ordered CdSe0.875Te0.125 in No. 1, point defect Vac_{Cd}⁰ (site 3 of 8), 32-atom cell, from the pure elements
functional: DFT (PBE)
formation enthalpy: 3.0 eV

ordered Mg0.75Zn0.25Te in No. 215
functional: PBE+D3
m_e*: 0.16 m_0

GeSb2S4 in No. 160, point defect Mg_{Sb} (site 1 of 2), 1 in 8
functional: rVV10
calculated widest DOS gap near the Fermi level E_F: 0.448 eV
calculated energy separation between the highest filled and lowest empty states: 0.000 eV

TaWS4 (tantalum tungsten sulfide) in No. 187
functional: PBE+D3(BJ)
mean density of states in a window of roughly ±0.4 eV centred on E_F: 0.330 states/eV per atom

InSi9C10 in No. 6, close pair
functional: AM05
remark: doubtful: it includes the strain energy of another functional's geometry
pair interaction energy E_int (negative values indicate attraction): -0.446 eV

MnP-type VS(100) slab, 5.8 Å film
functional: DFT (PBE)
remark: doubtful: the gap is so narrow that the bands may be crossed or inverted
calculated band gap: 0.0 eV

Ga3NPAs in P3m1
functional: SevenNet-l3i5 (machine-learned potential)
volume per atom: 18 Å3/atom

intermetallic TiWRuCu in No. 99
functional: MACE-MPA-0 (machine-learned potential)
formation energy from the elements: 0.0 eV per atom